Computed values

When a Pm3̄m BaNbO₃(110)/I4̄2d CuInSe₂(110) Schottky contact is calculated with r2SCAN+rVV10 with HSE06 band edges (remark: this method failed a lab check: a barrier's change between two metals on one substrate), the n-SBH is -0.667 eV and the p-SBH is 1.41 eV.
We ran r2SCAN with HSE06 band edges on a CoSi₂ contact on SiGe(001) and found that its n-SBH is 0.717 eV and its p-SBH is 0.317 eV.
When Fm-3m TiN(100) on Fm-3m NaBr(100) is calculated with r2SCAN+rVV10 with HSE06 band edges (remark: this method failed a lab check: a barrier's change between two metals on one substrate), the n-SBH is 0.546 eV and the p-SBH is 4.79 eV.
We ran r2SCAN+rVV10 with HSE06 band edges on Fm-3m Ag(110) on P21/m Bi2In4S9(001), fit 3 (remark: this method failed a lab check: a barrier's change between two metals on one substrate) and found that its n-SBH is 0.857 eV and its p-SBH is 1.45 eV.
We ran r2SCAN+rVV10 with HSE06 band edges on Rh(001) on LaScO3(001) (orthorhombic perovskite structure) and found that its n-SBH is 2.72 eV.
When Cmcm NiB(010) on P42/nmc ZrO2(001) is calculated with r2SCAN+rVV10 with HSE06 band edges (remark: this method failed a lab check: a barrier's change between two metals on one substrate), the n-SBH is 1.59 eV and the p-SBH is 4.10 eV.
When P63/mmc La(0001) on P41212 SiO2(001), fit 3 is calculated with r2SCAN+rVV10 with HSE06 band edges (remark: this method failed a lab check: a barrier's change between two metals on one substrate), the n-SBH is 1.79 eV and the p-SBH is 5.76 eV.
When Im-3m K(100) on Cm AlGa3N4(010) [wurtzite (11-20)] is calculated with r2SCAN+rVV10 with HSE06 band edges (remark: this method failed a lab check: a barrier's change between two metals on one substrate), the n-SBH is 1.03 eV and the p-SBH is 2.71 eV.
When ErSb on AlGaSb2(001) is calculated with r2SCAN with HSE06 band edges (remark: this method failed a lab check: a barrier's change between two contacts on one III–V crystal; this method failed a lab check: a barrier's change between two nitrides or other such compounds on Si or Ge; 4f levels left out), the n-SBH is 0.790 eV and the p-SBH is 0.0574 eV.
We ran r2SCAN+rVV10 with HSE06 band edges on a Fm3̄m Cu(111)/I4̄2d CuGaS₂(101) Schottky contact (remark: this method failed a lab check: a barrier's change between two metals on one substrate) and found that its n-SBH is 1.19 eV and its p-SBH is 0.995 eV. As measured, Cu on CuGaS2 has a Schottky barrier for holes of 0.9 eV (effective, ideality factor 1.5, I/V).
When a Pm3̄m MgAu(110)/C2/c Y₂SiO₅(201̄) Schottky contact is calculated with r2SCAN+rVV10 with HSE06 band edges (remark: this method failed a lab check: a barrier's change between two metals on one substrate), the n-SBH is 2.26 eV and the p-SBH is 4.30 eV.
We ran r2SCAN+rVV10 with HSE06 band edges on Pd(111) deposited on polar orthorhombic hafnia-structured HfO₂(100) and found that its n-SBH is 2.44 eV.
We ran r2SCAN+rVV10 with HSE06 band edges on a Fm3̄m Cu(111)/Pnma TlAgTe(001) Schottky contact (remark: this method failed a lab check: a barrier's change between two metals on one substrate) and found that its n-SBH is 0.715 eV and its p-SBH is 0.164 eV.
When P63mc Ru7B3(11-20) on P212121 BeO2H2(001) is calculated with r2SCAN+rVV10 with HSE06 band edges (remark: this method failed a lab check: a barrier's change between two metals on one substrate), the n-SBH is 2.86 eV and the p-SBH is 4.75 eV.
When the ML SnSe/Sn(101) interface is calculated with r2SCAN+rVV10 with HSE06 band edges (remark: this method failed a lab check: a barrier's change between two contacts, against spectra), the n-SBH is 0.822 eV and the p-SBH is 0.723 eV.
When a Pnma IrSi(101)/F4̄3m InAs(110) Schottky contact is calculated with r2SCAN+rVV10 with HSE06 band edges (remark: this method failed a lab check: a barrier's change between two metals on one substrate), the n-SBH is -0.545 eV and the p-SBH is 0.836 eV.
We ran r2SCAN with HSE06 band edges on GdSi on AlAs(110) (remark: this method failed a lab check: a barrier's change between two contacts on one III–V crystal; this method failed a lab check: a barrier's change between two nitrides or other such compounds on Si or Ge; 4f levels left out) and found that its n-SBH is 1.22 eV and its p-SBH is 0.770 eV.
We ran r2SCAN+rVV10 with HSE06 band edges on Cu(111) deposited on ZnTiO₃(101̄4) and found that its n-SBH is 1.59 eV.
When amorphous Ga₀.₉Hf₀.₁O₁.₅₅ on a GaN substrate is calculated with r2SCAN with hybrid band edges (remark: a learned potential made the glass; this method failed a lab check: barrier for electrons), the conduction band offset (Ga₀.₉Hf₀.₁O₁.₅₅ relative to GaN) is 0.558 eV.
When a Pnnm CrB₄(100)/P6₃/mmc SrAgP(101̄2) Schottky contact is calculated with r2SCAN+rVV10 with HSE06 band edges (remark: this method failed a lab check: a barrier's change between two metals on one substrate), the n-SBH is 0.549 eV and the p-SBH is 0.394 eV.
We ran r2SCAN+rVV10 with HSE06 band edges on the ML WS₂/Al(100) interface (remark: this method failed a lab check: a barrier's change between two contacts, against spectra) and found that its n-SBH is 0.643 eV and its p-SBH is 1.42 eV.
When a P6̄m2 MoP(101̄0)/Pn3̄m Ag₂O(110) Schottky contact is calculated with r2SCAN+rVV10 with HSE06 band edges (remark: this method failed a lab check: a barrier's change between two metals on one substrate), the n-SBH is 0.293 eV and the p-SBH is 0.737 eV.
When Pbcn Mo2C(010) on I4/mmm BaO2(110) is calculated with r2SCAN+rVV10 with HSE06 band edges (remark: this method failed a lab check: a barrier's change between two metals on one substrate), the n-SBH is 0.778 eV and the p-SBH is 3.08 eV.
We ran r2SCAN+rVV10 with HSE06 band edges on a Fm3̄m Al(100)/P4/nmm BiOCl(001) Schottky contact (remark: this method failed a lab check: a barrier's change between two metals on one substrate) and found that its n-SBH is -0.239 eV and its p-SBH is 3.60 eV.
When an Im3̄m Nb(111)/P6₃/mmc SrIn₂P₂(0001) Schottky contact is calculated with r2SCAN+rVV10 with HSE06 band edges (remark: this method failed a lab check: a barrier's change between two metals on one substrate), the n-SBH is 0.576 eV and the p-SBH is 0.427 eV.
When a Fm3̄m Cu(111)/P3̄m1 CaCd₂Sb₂(0001) Schottky contact is calculated with r2SCAN+rVV10 with HSE06 band edges (remark: this method failed a lab check: a barrier's change between two metals on one substrate), the n-SBH is 0.293 eV and the p-SBH is 0.286 eV.
When a Cmcm Hf₃AlN(001)/F4̄3m CdSe(110) Schottky contact is calculated with r2SCAN+rVV10 with HSE06 band edges (remark: this method failed a lab check: a barrier's change between two metals on one substrate), the n-SBH is -0.127 eV and the p-SBH is 1.52 eV.
When a P6₄22 TaSi₂(101̄0)/Cmce BaB₂Se₆(001) Schottky contact is calculated with r2SCAN+rVV10 with HSE06 band edges (remark: this method failed a lab check: a barrier's change between two metals on one substrate), the n-SBH is 1.52 eV and the p-SBH is 1.07 eV.
We ran r2SCAN+rVV10 with HSE06 band edges on a Fm3̄m Ca(100)/I4̄2m Ag₂ZnSnS₄(001) Schottky contact (remark: this method failed a lab check: a barrier's change between two metals on one substrate) and found that its n-SBH is -0.388 eV and its p-SBH is 1.71 eV.
We ran r2SCAN+rVV10 with HSE06 band edges on monolayer antimonene on Ni(100) (remark: this method failed a lab check: a barrier's change between two contacts, against spectra) and found that its n-SBH is 0.934 eV and its p-SBH is 0.535 eV.
We ran r2SCAN+rVV10 with HSE06 band edges on an Im3̄m Cr(100)/I4̄2d AgInTe₂(001) Schottky contact (remark: this method failed a lab check: a barrier's change between two metals on one substrate) and found that its n-SBH is 0.423 eV and its p-SBH is 0.374 eV.
When Pm-3m YPd3(100) on I-42d ZnSiAs2(110), fit 2 is calculated with r2SCAN+rVV10 with HSE06 band edges (remark: this method failed a lab check: a barrier's change between two metals on one substrate), the n-SBH is 0.980 eV and the p-SBH is 0.714 eV.